According to PET-OMat-S (machine-learned potential), MoNb2TaC4 (Pmm2, orthorhombic) has a mean atomic volume of 11.2 A^3/atom.
At the HSE06+D3(BJ) level, AuAlS2 (Pccm, orthorhombic) (remark: doubtful: it includes the strain energy of another functional's geometry) shows a ΔHf of -0.80 eV per atom.
According to r2SCAN, AuInSSe (I212121) (remark: doubtful: this method may have relaxed the cell to another structure than the given one) has a bulk modulus of 41 GPa.
According to SevenNet-l3i5 (machine-learned potential), CsRb3Sr2Ca2As4 (Fmm2, orthorhombic) has a polycrystalline transverse sound velocity of 1.292 km s⁻¹ and a Debye temperature (elastic) of 127.4 K.
At the PET-OMat-S (machine-learned potential) level, In4AsBi3 (P-43m, cubic) shows a lowest zone-center optical phonon frequency (negative if imaginary) of 20.33 cm-1.
According to PET-OMat-S (machine-learned potential), MgHfZrZn (P4mm, tetragonal) has a lowest zone-center optical phonon frequency (negative if imaginary) of 108.4 cm-1.
At the SCAN level, SrCa3S4 (P4/mmm, tetragonal) shows a ΔHf of -2.45 eV per atom.
According to SCAN+rVV10, Cs2Na2Mg4As3P (I4mm, tetragonal) has an effective mass of electrons of 0.19 m0.
According to HISS+SOC, GaAl3AsP3 (P3m1, trigonal) has a computed minimum direct band gap of 2.640 eV.
At the PBEsol level, Ta3W2V (P4/mmm) shows a lowest zone-center optical phonon frequency (negative if imaginary) of 65.25 cm-1, a phonon-limited basal-plane resistivity at 300 K of 10.37 μΩ cm, a phonon-limited resistivity along the c axis at 300 K of 13.95 μΩ cm, an EPC constant λ of 0.566 and a conduction-electron mean free path at 300 K of 5.970 nm.
At the WC level, Ca2Pt3Cu (R-3m, rhombohedral) shows a computed band gap Eg of 0.00 eV.
At the HISS+SOC level, SrAg2S2 (P-3m1, trigonal) shows a lowest zone-center optical phonon frequency (negative if imaginary) of 67.99 cm-1.